DFT results

With the learned potential PET-OMat, we obtain for TmK₃O₃ (space group C2/m, No. 12) an energy of the lowest-lying other structure found minus that of the crystal (machine-learning interatomic potential at its own optimised geometries) of -50 meV/atom. With DFT (r2SCAN), we obtain for Be₂BiF₇ (space group C2/m, No. 12) a calculated minimum direct band gap of 6.29 eV.